First-principles data

chemisorbed O on 1 ML Ru/Re(0001) after dosing 1000 L of O<sub>2</sub> at 350 K by kinetic Monte Carlo on PET-MAD (a learned potential) => surface coverage of O atoms 0.91 ML
oxygen on Zr(0001), after 3 L of O2 at 300 K by kinetic Monte Carlo on BEEF-vdW (Quantum ESPRESSO) => surface coverage of O atoms 0.57 ML
chemisorbed O on 1 ML Pd/Au(111) after dosing 1 L of O<sub>2</sub> at 400 K by kinetic Monte Carlo on PET-MAD (a learned potential) => surface coverage of O atoms 0.31 ML
chemisorbed O on 1 ML Pt/Ir(111) after dosing 300 L of O<sub>2</sub> at 600 K by kinetic Monte Carlo on the mean of r2SCAN and BEEF-vdW => surface coverage of O atoms 0.00 ML
chemisorbed O on 1 ML Ru/Pt(111) after dosing 30 L of O<sub>2</sub> at 400 K by kinetic Monte Carlo on PET-MAD (a learned potential) => surface coverage of O atoms 0.86 ML
oxygen adsorbed on Ir(111) after dosing 100 L O<sub>2</sub> at 300 K by kinetic Monte Carlo on the mean of r2SCAN and BEEF-vdW (remark: a bulk oxide is more stable) => surface coverage of O atoms 0.53 ML
oxygen adsorbed on Re(0001) after dosing 3 L O<sub>2</sub> at 350 K by kinetic Monte Carlo on PET-MAD (a learned potential) => surface coverage of O atoms 0.55 ML
oxygen on Ru(0001), after 1000 L of O2 at 250 K by kinetic Monte Carlo on the mean of r2SCAN and BEEF-vdW => surface coverage of O atoms 0.79 ML